First-principles data

An In atom (bonded to 6 O; 2.80 Å from the defect) at an O vacancy with one H 3.2 Å away (charge -1; as H on metal; the missing O was bonded to 3 In and 1 Ga; the metals nearest to the vacant site are Ga at 1.7 Å, In at 1.8 Å, In at 2.5 Å, Ga at 3.6 Å and Ga at 3.7 Å) in amorphous In-Ga oxide (In:Ga = 1:1) was studied in LAK on r2SCAN geometries (remark: such values missed their lab check, which had only other elements; a learned potential made the glass; metals trap two of the electrons, and in HSE06 such forms are almost never as stable as charge +1), where its quadrupole coupling C_Q of ¹¹⁵In equals -176 MHz.
An In atom (bonded to 6 O at 2.09 to 2.26 Å) in indium zinc oxide (amorphous, 2 In per 1 Zn) (melt-quench model no. 6, without defects) was studied in HSE06 on r2SCAN geometries (remark: such values missed their lab check, which had only other elements; a learned potential made the glass), where its quadrupole coupling C_Q of ¹¹⁵In equals 201 MHz.
Within LAK on r2SCAN geometries, an In atom (bonded to 4 O; to 5 O without the defect; 2.52 Å from the defect) at an O vacancy (charge +2; the missing O was bonded to 3 In and 1 Ga; nearest metals In at 2.3 Å, Ga at 2.4 Å, In at 2.5 Å, In at 3.2 Å and Ga at 3.5 Å) in indium gallium oxide (amorphous, 2 In per 1 Ga) (remark: such values missed their lab check, which had only other elements; a learned potential made the glass) is found to have a quadrupole coupling C_Q of ¹¹⁵In of -183 MHz.
An In atom (with a share of the trapped electrons; neighbours O at 2.16, 2.26, 2.28 and 2.29 Å; nearest metal In at 2.86 Å; 1.73 Å from the defect) at an O vacancy with one H 2.1 Å away (charge -1; as H on metal; the missing O was bonded to 3 In; the metals nearest to the vacant site are In at 1.7 Å, In at 1.8 Å, In at 2.2 Å, In at 3.6 Å and In at 3.9 Å) in indium zinc oxide (amorphous, 5 In per 1 Zn) was studied in HSE06 on r2SCAN geometries (remark: such values missed their lab check, which had only other elements; a learned potential made the glass; the structure isn't a minimum in HSE06; metals trap two of the electrons, and in HSE06 such forms are almost never as stable as charge +1; the sign means little, as η is near 1), where its quadrupole coupling C_Q of ¹¹⁵In equals -169 MHz and its field-gradient asymmetry η equals 0.88.
Within HSE06 on r2SCAN geometries, an In atom (bonded to 6 O; 3.61 Å from the defect) at an O vacancy holding one H (charge -1; as H on metal; the missing O was bonded to 2 Ga and 1 Zn; nearest metals Ga at 1.4 Å, Zn at 1.9 Å, Ga at 2.3 Å, Ga at 3.0 Å and Zn at 3.4 Å) in a-InGaZnO4 (remark: such values missed their lab check, which had only other elements; a learned potential made the glass; it may ionize in a larger cell; metals trap two of the electrons, and in HSE06 such forms are almost never as stable as charge +1) is found to have a quadrupole coupling C_Q of ¹¹⁵In of 255 MHz.
Within r2SCAN meta-GGA, an In atom (bonded to 5 O; 3.20 Å from the defect) at an O vacancy holding two H (charge 0; as two H on metals; the missing O was bonded to 1 In and 3 Zn; nearest metals Zn at 1.8 Å, In at 1.8 Å, Zn at 2.2 Å, Zn at 2.7 Å and In at 3.2 Å) in indium zinc oxide (amorphous, 1 In per 2 Zn) (remark: such values missed their lab check, which had only other elements; a learned potential made the glass) is found to have a quadrupole coupling C_Q of ¹¹⁵In of 266 MHz and a field-gradient asymmetry η of 0.62.
Within r2SCAN meta-GGA, an In atom (bonded to 5 O and 1 H; to 6 O without the defect; 2.26 Å from the defect) at an O vacancy with one H 2.1 Å away (charge -1; as H on metal; the missing O was bonded to 2 Ga and 1 Zn; the metals nearest to the vacant site are Ga at 1.6 Å, Zn at 1.9 Å, Ga at 1.9 Å, Ga at 2.7 Å and Zn at 3.4 Å) in amorphous In-Ga-Zn oxide (In:Ga:Zn = 2:1:1) (remark: such values missed their lab check, which had only other elements; a learned potential made the glass; it may ionize in a larger cell; metals trap two of the electrons, and in HSE06 such forms are almost never as stable as charge +1) is found to have a quadrupole coupling C_Q of ¹¹⁵In of 240 MHz and a field-gradient asymmetry η of 0.66.
An In atom (bonded to 6 O at 2.12 to 2.23 Å) (the higher in coupling of 2 such) in a-In2O3 (melt-quench model no. 6, without defects) was studied in HSE06 on r2SCAN geometries (remark: such values missed their lab check, which had only other elements; a learned potential made the glass), where its quadrupole coupling C_Q of ¹¹⁵In equals 102 MHz.